Calculated properties

Calculations on rutile SnO₂ (No. 136) with r²SCAN (remark: without LO-TO splitting) yield a highest phonon wavenumber at q = 0 (without LO–TO splitting) of 764 cm⁻¹. In experiments on SnO2 (P42/mnm), the highest zone-centre phonon is 782 cm⁻¹ (rutile, single crystal, B2g).